Calculations on a P atom (in HP; bonded to H, and to 3 Rh of the surface) of reacted PH3 (split into HP (on Rh) and 2 × H (on Rh)) on clean Rh(111) surface (coverage 1.01 per nm²) with r2SCAN+rVV10 (remark: other products may be lower) yield a bond length P-H of 1.42 Å, a bond length P-Rh (to the surface) of 2.20 Å and a height above the adsorbate-free surface's top heavy atom of 1.6 Å.
Calculations on the reaction NH3* → NH2* + H* on Co/Si-terminated CoSi2(110) with harmonic transition-state theory on RPBE//rev-vdW-DF2 yield a log10 of the forward rate constant in s⁻¹ (200 °C) of 1.1, a log10 of the forward rate constant in s⁻¹ (300 °C) of 3.0, a log10 of the forward rate constant in s⁻¹ (400 °C) of 4.4, a log10 of the backward rate constant in s⁻¹ (300 °C, per site at unit coverages) of 2.3 and a log10 of the reaction probability per collision from the gas (300 °C) of -7.5.
Calculations on an O atom (bonded to 1 In, 1 Ga and 2 Zn; 3.58 Å from the defect) at interstitial H (charge -1; as a hydroxyl; nearest metals In at 2.4 Å, In at 2.6 Å, In at 2.6 Å, Ga at 2.7 Å and In at 3.0 Å) in amorphous 5:1:3 indium-gallium-zinc oxide with LAK on r2SCAN geometries (remark: such values missed their lab check; a learned potential made the glass; the structure isn't a minimum in HSE06; it may ionize in a larger cell; metals trap two of the electrons, and in HSE06 such forms are almost never as stable as charge +1) yield a quadrupole coupling C_Q of ¹⁷O of -2.08 MHz.
Calculations on the reaction of adsorbed HBr with adsorbed O to give adsorbed OH and adsorbed Br on the Si-terminated (112) surface of tetragonal MoSi$_2$ with rev-vdW-DF2 (remark: this method missed its lab check; the surface itself rearranges; the top lies below the separated reactants or products) yield an activation barrier from the separately adsorbed reactants of -0.06 eV.
With rev-vdW-DF2, we obtain for the reaction CH3C(C)C(C)CH3* → CH3C(C)C(C)CH2* + H* on Ru(10-11) (remark: this method missed its lab check) an activation barrier from the adsorbed reactant of 0.85 eV.
With r2SCAN+rVV10, we obtain for a rutile TiO$_2$ supercell (8 formula units) containing 1 oxygen vacancy and 2 Al substituting for Ti (lowest arrangement found, (101) film strained 50% of the way to the lattice of SnO2, space group P1, the ideal rutile cell's axes) (remark: this method missed its lab check; the cell is polar, so this may be a frozen ferroelectric's response; r2SCAN+rVV10 missed a lab check of how strain shifts anatase's soft mode; undoped rutile TiO2 comes out much too soft) a soft-mode frequency along a of 242 cm-1, a soft-mode frequency along b of 263 cm-1, a soft-mode frequency along c of 126 cm-1, a soft-mode share of the ionic permittivity along a of 0.18, a soft-mode share of the ionic permittivity along b of 0.15 and a soft-mode share of the ionic permittivity along c of 0.65.
With optB88-vdW//rev-vdW-DF2, we obtain for *CFCO → *CCO + *F over Cu(111) (remark: the same calculation in rev-vdW-DF2 missed its lab check) an activation barrier from the adsorbed reactant of 0.22 eV.
With r2SCAN-D4//ωB97X-D3(BJ), we obtain for the gas-phase protolysis Ti(N(CH3)2)4 + CH3OH → Ti(N(CH3)2)3(CH3O) + HN(CH3)2 (remark: the same calculation in ωB97M-V missed its lab check on activation energies) an activation enthalpy at 298 K (from separated reactants, singlet path) of -16.5 kJ/mol.
Calculations on a short-circuited CoAl(001)/AlN(0001)/CoAl(001) capacitor with a wurtzite film and Al-terminated electrodes (8 cation planes thick, CsCl-type CoAl strained to fit the film, abrupt single-domain model) with r2SCAN+rVV10 (remark: not checked against measurements) yield an out-of-plane zero-field polarization of the structure in the film's middle (counted from the layered hexagonal structure) of 138.2 μC/cm², an electric displacement field in the film's middle of 141.0 μC/cm², an out-of-plane strain in the film's middle (relative to the bulk at the same in-plane lattice) of 0.3 % and a mean out-of-plane polar cation-anion offset in the bulk of 0.59 Å.
Calculations on the N$_\text{O}$–v$_\text{O}$ pair in rutile GeO$_2$ (P4$_2$/mnm) (charge +2, spin 1/2, about C2v symmetry, nucleus: Ge with 5 O at 1.85 to 1.87 Å and 1 N at 2.11 Å, 2.11 Å from the atom with the most spin) with HSE yield a quadrupole coupling eQVzz/h of ⁷³Ge of 20.6 MHz, a field-gradient asymmetry η of 0.89, a net spin on the atom (in its Voronoi cell) of -0.006 electrons, a net s spin on the atom (in its PAW sphere) of -0.002 electrons, a net p spin on the atom (in its PAW sphere) of -0.006 electrons and a net d spin on the atom (in its PAW sphere) of -0.001 electrons.
Calculations on CHCHNH* dissociation to CHCHN* + H* on the NiAl(110) surface exposing both Al and Ni with harmonic transition-state theory on RPBE//rev-vdW-DF2 yield a log10 of the forward rate constant in s⁻¹ (200 °C) of -2.4, a log10 of the forward rate constant in s⁻¹ (300 °C) of 0.3, a log10 of the forward rate constant in s⁻¹ (400 °C) of 2.2 and a log10 of the backward rate constant in s⁻¹ (300 °C, per site at unit coverages) of 3.3.
With HSE, we obtain for an O vacancy with added 2 H near the interface of amorphous Al2O3 on amorphous InGaZnO4 (5.1 Å into the amorphous Al2O3 from interface 1) (remark: one site in one model; a nearby site is lower; a lower state of another sort isn't counted; a lower structure may be missing; the passivant doesn't stay bonded at the defect; not checked against measurements) a binding energy (positive if bound) relative to 2 separate atoms of interstitial H 5.2 Å into the amorphous Al2O3 (Fermi level at the VBM of amorphous InGaZnO4) of -0.38 eV and a binding energy (positive if bound) relative to 2 separate atoms of interstitial H 5.2 Å into the amorphous Al2O3 (Fermi level at mid-gap of amorphous InGaZnO4) of -0.38 eV.